Simulation summary

PBEsol predicts that random substitution of nickel by aluminum in cubic trinickel aluminide (Pm-3m) (12.0 per 100 lattice sites, i.e. 16% of the Ni sublattice, ferromagnetic initialization) has a crystallographic density D<sub>x</sub> of 6.85 g/cm³ and a relative volume difference from the pristine crystal with the same number of sites (uncertain by 0.5 percentage points or more) of 4.9 %. transition-state theory on PBEsol gives a single Ru adatom on Ta(110) with Mg in a quarter of its top layer (remark: not checked against measurements; the search for paths was incomplete; the adatom is metastable, as it's lower once it enters or rearranges the surface; a saddle lies slightly off the traced path; the added element's arrangement is assumed; the prefactor is assumed, and may be tenfold off) a rate constant k<sub>ex</sub>(25 °C) per path for exchange with a surface atom of 0.00016 s⁻¹, a rate constant k<sub>ex</sub>(100 °C) per path for exchange with a surface atom of 0.42 s⁻¹, a rate constant k<sub>ex</sub>(250 °C) per path for exchange with a surface atom of 3800 s⁻¹ and a rate constant k<sub>ex</sub>(400 °C) per path for exchange with a surface atom of 620000 s⁻¹. r²SCAN predicts that an In atom (bonded to 5 O and 1 H; to 6 O without the defect; 2.16 Å from the defect) at an O vacancy holding one H (charge +1; as H on metal; the missing O was bonded to 1 In and 2 Ga; nearest metals Ga at 1.9 Å, Ga at 2.1 Å, In at 2.2 Å, Ga at 3.6 Å and Ga at 3.6 Å) in amorphous oxide of In and Ga in the atomic ratio 1:5 (remark: such values missed their lab check, which had only other elements; a learned potential made the glass; the sign means little, as η is near 1) has a ¹¹⁵In nuclear quadrupole coupling constant (C_Q) of -137 MHz and a quadrupole asymmetry parameter η of 0.94. r²SCAN gives the •Si≡O3 defect near the interface of SiO<sub>2</sub> on Si-strained Si<sub>0.75</sub>Ge<sub>0.25</sub>(110) (4.3 Å into the amorphous SiO2 from interface 2, total charge 0, reaction: Si-H + HF → Si-F + H2) (remark: one path at one site in one model; the products have a lower arrangement; only H's modes are counted; not checked against measurements) a ZPE correction to the forward barrier (H) of -0.132 eV, a forward-barrier shift from zero-point motion with deuterium of -0.093 eV, a ZPVE correction to the reverse reaction barrier with H of 0.031 eV, a zero-point energy correction to the reverse barrier for deuterium of 0.022 eV, a zero-point energy of the products minus that of the reactants, with hydrogen of -0.163 eV and a ΔE<sub>ZPE</sub> (reaction, D) of -0.115 eV. HSE06 ΔSCF on r2SCAN+rVV10 geometries gives an F atom (bonded to Si of the surface; one of 2 alike) of reacted SF6 (split into F4S (with no bond to the surface) and 2 × F (on Si)) on Si(100)-(2×1), with one F on each dimer atom (coverage 0.85 per nm²) (remark: its lab check passed, but had no case like this; other products may be lower) a BE(F 1s) relative to E<sub>vac</sub> of the surface prior to adsorption (single-line experimental calibration) of 692.18 eV. r²SCAN gives an As vacancy with extra Cl near the As-terminated In<sub>0.5</sub>Ga<sub>0.5</sub>As(001)/Al<sub>2</sub>O<sub>3</sub> interface (1.1 Å deep in In<sub>0.5</sub>Ga<sub>0.5</sub>As, interface 1, top As-terminated In<sub>0.5</sub>Ga<sub>0.5</sub>As(001)/Al<sub>2</sub>O<sub>3</sub> interface) (remark: one site in one model; shallow levels aren't counted) a stable charge state q for E<sub>F</sub> anywhere in the In<sub>0.5</sub>Ga<sub>0.5</sub>As band gap of 2 e. optB86b-vdW on r2SCAN geometries gives rhenium at the titanium position in hexagonal titanium diboride (P6/mmm) (Δμ<sub>i</sub> ≤ 0 and vacancy E<sub>f</sub> ≥ 0 as the only bounds on the rich limits, no limits from other compounds) (remark: not checked against measurements; may not be converged with the cell's size) a solution energy of Re under Ti-rich conditions, relative to bulk Re of 3.17 eV and a solution energy of Re under B-rich conditions, relative to bulk Re of -0.12 eV. ωB97M-V//r2SCAN+rVV10 gives the reaction Ga(NMe3)* + NMe3(g) → Ga(NMe3)2* at a top Ga atom (originally bonded to 5 F) on fivefold site on the (01-12) surface of GaF<sub>3</sub> (periodic surface cell, 2.01 nm² in area) (remark: not checked against measurements; a state may be metastable) a reaction energy of the ligand's uptake of 0.72 eV. BEEF-vdW on rev-vdW-DF2 geometries gives an ordered monolayer of the carboxylic acid C13H10O2 (R-COOH → RCOO* + ½ H2, R = biphenyl-4-yl) on bare Al(111) (3.63 molecules per nm², 1 per cell) (remark: not checked against measurements) a substrate work function before coating of 4.29 eV. LAK on r2SCAN geometries predicts that an O atom (bonded to 3 In and 1 Zn at 1.88 to 2.24 Å) in amorphous oxide of In and Zn in the atomic ratio 2:1 (quenched, defect-free, sample ID 8) (remark: such values missed their lab check; a learned potential made the glass) has a ¹⁷O C_Q of -1.95 MHz. PBEsol on HSE06 geometries predicts that Al on Si's site next to Mg on Si's site in 4H-SiC (P63mc) (4H polytype, charge -1, spin 1, on the hexagonal site of Si and the quasi-cubic site of Si, about Cs symmetry, nucleus: C with 3 Si at 1.82 to 1.84 Å and 1 Mg at 2.08 Å, 3.4 Å from the atom with the most spin, mean of 2 alike) has a ¹³C Fermi contact term a of 4.42 MHz, a ¹³C anisotropic hyperfine parameter b (A∥ = a + 2b) of 5.14 MHz and a ∫(ρ↑ − ρ↓) dV over the atom's Voronoi cell of 0.118 electrons. r2SCAN+rVV10 gives the etch step *Ru + *OH + HCl(g) → *Ru-Cl + H2O(g) (HCl turning OH into H2O; once the site has reacted with 1 HCl) on clean (110) surface of RuO<sub>2</sub> (periodic surface cell, 1.18 nm² in area) (remark: not checked against measurements; no saddle was found; r2SCAN+rVV10's magnetism here may be an artefact) a barrier height measured from the initial state of the reaction path of 0.00 eV. rev-vdW-DF2 gives the band of the antisymmetric N-H stretch of hydrogen-bonded NH2 bonded to Si (4 modes per cell) at the reacting site before the step N-H* + Hf(NMe2)4 → N-Hf(NMe2)3* + HNMe2 on β-Si<sub>3</sub>N<sub>4</sub>(10-10) with NH<sub>2</sub> and NH coverages of 4.5 and 4.5 nm⁻² (computational cell 1.3 nm² in area) (remark: such values missed their lab check in r2SCAN+rVV10) a harmonic vibrational frequency (intensity-weighted average) of 3419 cm-1. r²SCAN predicts that P<sub>i</sub> diffusion in tetragonal tungsten silicide (I4/mmm) (P kick-out mechanism replacing Si, rate-limiting saddle for three-dimensional diffusion, P with 2 Si and 3 W neighbours) has a shortest P-Si interatomic distance of 2.04 Å, a shortest P-W interatomic distance of 2.14 Å, a P offset from the nearest ideal Si position of 1.48 Å and a site-to-site distance d for the P jump of 2.10 Å. r2SCAN+rVV10 predicts that a surface Y atom (bonded to 5 O, and to Cl of the adsorbate; 1.5 Å below the adsorbate-free surface's top heavy atom; one of 3 alike) beside reacted SiMe3Cl (split into C3H9Si (on O) and Cl (on Y)) on hydroxylated bixbyite Y2O3(111), with 3.1 bridging OH per nm² (coverage 0.52 per nm²) (remark: other products may be lower) has a shortest Y–O bond length of 2.25 Å, a maximum bond distance r<sub>max</sub>(Y–O) of 2.33 Å and a surface–adsorbate Y–Cl bond length of 2.98 Å. PW6B95-D3(BJ)//ωB97X-D3(BJ) gives the homogeneous gas-phase protolytic reaction between SiBr<sub>4</sub> and HN(CH<sub>3</sub>)<sub>2</sub> producing SiBr<sub>3</sub>N(CH<sub>3</sub>)<sub>2</sub> and HBr (remark: the same calculation in ωB97M-V missed its lab check on activation energies) an activation enthalpy at 298 K relative to the separated reactants on the singlet surface of 17.7 kJ mol⁻¹. HSE06 gives cadmium at the gallium position in gallium monophosphide (Δμ<sub>i</sub> = 0 for all elements, relative to the elemental phases) (remark: not checked against measurements) a formation energy for E<sub>F</sub> in the middle of the band gap of 1.15 eV, a favoured charge state with the Fermi energy at the middle of the band gap of -1 e, a formation energy (charge 0, Fermi level at VBM) of 2.03 eV and a formation energy (charge -1, Fermi level at VBM) of 2.28 eV. r²SCAN gives an O atom (bonded to 1 In and 2 Ga; 2.86 Å from the defect) at an O vacancy (charge +2; the missing O was bonded to 2 In and 2 Ga; nearest metals Ga at 2.2 Å, In at 2.4 Å, In at 2.5 Å, Ga at 3.0 Å and Ga at 3.3 Å) in amorphous In-Ga-Zn-O (In:Ga:Zn = 2:3:1) (remark: such values missed their lab check; a learned potential made the glass) a ¹⁷O C_Q of 5.72 MHz and a quadrupole asymmetry parameter η of 0.84. ωB97M-V/C-PCM//B3LYP-D4 predicts that the aqueous cleavage of the Si-O bond of Si(OH)3-OB(OH)3⁻ (a cluster model of borosilicate glass) by HO2⁻ (keeping its O-O bond) (with 3 extra explicit water molecules and 1 M etchant, via an associative route other than the lowest route identified) (remark: this method missed its lab check; continuum solvation is poor at so high a charge) has a Δ‡G at 25 °C (greatest increase from the reactants or any preceding local minimum) of 65.8 kJ mol⁻¹. PBEsol gives the band of the in-plane vibration of H bonded to three Ru (2 modes per cell) at the reacting site before the step Cl* + H* → HCl (earlier: HCl dissociates at a bond to H) on clean Ru(0001) surface (computational cell 1.0 nm² in area) (remark: not checked against measurements) an out-of-plane IR intensity per cell of 0.0 km/mol. r²SCAN predicts that H_i defect in amorphous In-W-Zn oxide, cation ratio In:W:Zn = 3:1:2 (averaged over O sites coordinated by 1 In) (remark: a learned potential made the glass; not checked against measurements) has an energy relative to the average O site, charge +1 of 0.17 eV. B3LYP-D4/C-PCM gives the second intermediate in the aqueous cleavage of the Si-O bond of Si(OH)2-O in the ring Si(OH)2O(SiH2O)4 (a cluster model of SiO2) by HF with H3PO4 (3 further explicit waters, etchant at 1 mol/L, its parts already together, associative path; at this point: adduct) a silicon–oxygen separation along the bond to the leaving group of 1.895 Å, an interatomic distance between Si and F in the new bond of 1.681 Å and a ∠(new ligand–central atom–leaving group) of 175 degrees. HSE06 on r2SCAN geometries gives a Ga atom (bonded to 4 O; 3.72 Å from the defect) at interstitial H (charge -1; as a hydroxyl; nearest metals Zn at 2.6 Å, In at 2.7 Å, In at 3.0 Å, In at 3.1 Å and In at 3.1 Å) in amorphous In-Ga-Zn-O (In:Ga:Zn = 2:1:1) (remark: such values missed their lab check; a learned potential made the glass; metals trap two of the electrons, and in HSE06 such forms are almost never as stable as charge +1; includes a lasting rearrangement of the glass; the sign means little, as η is near 1) a gallium-71 quadrupolar coupling C_Q of -11.4 MHz. rev-vdW-DF2 gives the reaction AlH2(acac)* → AlH(acac)* + H* on Al-terminated Ni2Al3(10-11) (acac: acetylacetonate) (remark: this method puts whole depositions too far uphill; a bond is so stretched that an adsorbate may be little more than its pieces) a ΔE<sub>rxn</sub> (species adsorbed separately) of -0.01 eV. r²SCAN predicts that an In atom (bonded to 5 O; to 6 O without the defect; 2.06 Å from the defect) at an O vacancy with one H 2.1 Å away (charge -1; as H on metal; the missing O was bonded to 3 In; the metals nearest to the vacant site are In at 1.8 Å, In at 2.1 Å, In at 2.5 Å, In at 3.7 Å and In at 3.7 Å) in amorphous In-Ga-Zn-O (In:Ga:Zn = 3:1:2) (remark: not checked against measurements; a learned potential made the glass; the structure isn't a minimum in HSE06; it may ionize in a larger cell; metals trap two of the electrons, and in HSE06 such forms are almost never as stable as charge +1; without the cell's charged background, about 0.2 eV higher per unit of positive charge; with the core hole its sign may differ) has an initial-state chemical shift of the In 1s binding energy from its mean in the defect-free film of -0.13 eV and an In 1s BE shift (initial state only, same atom, defective minus pristine) of 0.53 eV. transition-state theory on rev-vdW-DF2 gives Cl adatom on adsorbate-free, siloxane-terminated α-quartz SiO<sub>2</sub>(0001), single-adatom limit (remark: the same calculation in r2SCAN+rVV10 missed its lab check on barriers; the prefactor is assumed, and may be tenfold off) a single-path hopping rate in the second most favorable direction at 25 °C of 1.5e+11 s⁻¹. rev-vdW-DF2//r2SCAN+rVV10 predicts that the reaction H(surface) + HBr(g) → Br(surface) + H2(g) on Ge(100)-(2×1), with one H on each dimer atom, after replacing 6.3 H per nm² by Br (1.28 nm² cell) (remark: r2SCAN+rVV10 missed its lab check on metals) has a mean reaction energy between zero coverage and this coverage of -0.82 eV and a mean ΔE<sub>rxn</sub> from 4.7 nm⁻² up to this coverage of -0.74 eV. optB88-vdW//rev-vdW-DF2 predicts that the SiH(CH<sub>3</sub>)<sub>3</sub>* → SiH(CH<sub>3</sub>)<sub>2</sub>* + CH<sub>3</sub>* step on acac-precovered Ir(111) (3.1 acac nm⁻²) (1.61 nm² cell, acac: acetylacetonate) (remark: the same calculation in rev-vdW-DF2 missed its lab check on clean surfaces' barriers; the layer has a lower arrangement that the search missed; the layer rearranges into a lower form than its reference; the search may have missed a lower arrangement of the layer; the barrier may be too low, as DFT didn't follow the whole path) has an energy barrier for the surface reaction from the adsorbed initial state of 2.64 eV and an E<sub>TS</sub> relative to the gas-phase reactant of 2.16 eV. r2SCAN with HSE06 band edges predicts that vanadium (V, which isn't a vacancy) on Cu's site in Cu2O (Pn-3m) (remark: a charge may not be stable; such peaks were too low in GaN; this method missed its lab check on levels) has an emission peak energy for radiative hole capture in charge state 0 of 1.21 eV. LAK on r2SCAN geometries gives a Ga atom (bonded to 4 O; 3.32 Å from the defect) at an O vacancy holding one H (charge -1; as H on metal; the missing O was bonded to 3 Ga; nearest metals Ga at 1.5 Å, Ga at 1.7 Å, Ga at 2.0 Å, Ga at 3.1 Å and Ga at 3.3 Å) in amorphous Ga<sub>2</sub>O<sub>3</sub> (remark: such values missed their lab check; a learned potential made the glass; metals trap two of the electrons) a gallium-71 quadrupolar coupling C_Q of 14.9 MHz. r2SCAN+rVV10//rev-vdW-DF2 gives TaCl* → Ta* + Cl* on Al-terminated Al<sub>3</sub>Ta(110) with 17.2 Al/nm² preadsorbed (slab area 1.4 × 10⁻¹⁴ cm² per cell) (remark: the same calculation in rev-vdW-DF2 missed its lab check on clean surfaces' barriers; the surface itself rearranges; a lower path, on which other bonds change too, may exist; the top lies below the separated reactants or products) an energy barrier for the surface reaction from the adsorbed initial state of 1.46 eV. r²SCAN predicts that a Ga atom (bonded to 4 O; 2.97 Å from the defect) at an O vacancy holding two H (charge +2; as one H on metal and a hydroxyl; the missing O was bonded to 1 In, 1 Ga and 1 Zn; nearest metals Zn at 1.9 Å, Ga at 2.1 Å, In at 2.9 Å, Ga at 3.3 Å and Ga at 3.3 Å) in amorphous In-Ga-Zn-O (In:Ga:Zn = 1:2:1) (remark: such values missed their lab check; a learned potential made the glass) has a gallium-71 quadrupolar coupling C_Q of 10.8 MHz and a quadrupole asymmetry parameter η of 0.76.